Simulation summary

NaIn₃P₂S₂ in #115 | PBEsol | ΔEf -0.52 eV/atom
HfW₂N₃ in #155 | PBEsol | ΔEf -0.85 eV/atom
PtCd in P4/nmm | WC (remark: doubtful: it includes the strain energy of another functional's geometry) | ΔEf -0.14 eV/atom
BaRh₂P₂ in #139 | SevenNet-l3i5 (machine-learned potential) | ΔEf -0.99 eV/atom
InAlTe2 in Cc | PET-OMAD-S (machine-learned potential) | ΔEf -0.29 eV/atom
LuZnPO in #166 | r2SCAN+D3(BJ)-ATM | ΔEf -2.06 eV/atom
PbSn3Se2S2 in Cmmm | SOGGA11 | ΔEf -0.38 eV/atom
stannite-type Ag₂ZnSnS₄ | PBEsol | ΔEf -0.39 eV/atom
LuTaC₂ in #166 | HSE06 | ΔEf -0.70 eV/atom
MgZn3S2Se2 in Pm | r²SCAN | ΔEf -1.08 eV/atom
VSi in P213 | HSE06 (remark: doubtful: it includes the strain energy of another functional's geometry) | ΔEf -0.52 eV/atom
Cd₃PClI₂ in #6 | r²SCAN | ΔEf -0.72 eV/atom
ordered ZrSiSe₀.₂₅S₀.₇₅ in #107 | SCAN+rVV10 | ΔEf -1.33 eV/atom
TiW₂NbC₄ in #25 | MACE-MPA-0 (machine-learned potential) | ΔEf -0.34 eV/atom
AgZnSO₄F in #15 | PBEsol+D3 | ΔEf -1.41 eV/atom
HfAgZn₂ in #216 | HSE06 | ΔEf -0.05 eV/atom
TaRu₂RhAl₂ in #99 | optB88-vdW | ΔEf -0.70 eV/atom
KLu₂FeSe₆ in #148 | SOGGA (remark: doubtful: it includes the strain energy of another functional's geometry) | ΔEf -0.87 eV/atom
CuGa₂AsTe₂ in #119 | r²SCAN | ΔEf -0.36 eV/atom
Ni₂AuIn in #123 | RPA@r2SCAN | ΔEf -0.11 eV/atom
Sr₂SeH₂ in #164 | MACE-MPA-0 (machine-learned potential) | ΔEf -1.18 eV/atom
HgN₂ in #12 | RPA@r2SCAN | ΔEf 0.05 eV/atom
Mg₂Cd₄Se₃STe₂ in #1 | r²SCAN | ΔEf -0.90 eV/atom
ordered NaBeP₀.₅As₀.₅ in #187 | rSCAN | ΔEf -0.56 eV/atom
Sr₂Mg₄BiSb₃ in #38 | r2SCAN+rVV10 (remark: doubtful: it includes the strain energy of another functional's geometry) | ΔEf -0.76 eV/atom
In5As2Sb3 in I-4m2 | PET-OMAD-S (machine-learned potential) | ΔEf -0.11 eV/atom
SiSSe in #24 | PET-MAD-S 1.6 (machine-learned potential) | ΔEf -0.63 eV/atom
CO₂ in #5 | HSE06 (remark: doubtful: it includes the strain energy of another functional's geometry) | ΔEf -0.90 eV/atom
ZnWO₄ in #88 | r2SCAN-L | ΔEf -1.95 eV/atom; vs measured: ZnWO4 (P2/c): formation enthalpy = -2.12 eV/atom (298 K)
NbVN in P31m | TM | ΔEf -0.98 eV/atom
SnTeSe₄ in #12 | rVV10 | ΔEf -0.14 eV/atom
RbKNaSb in #186 | PET-OMAD-S (machine-learned potential) | ΔEf -0.42 eV/atom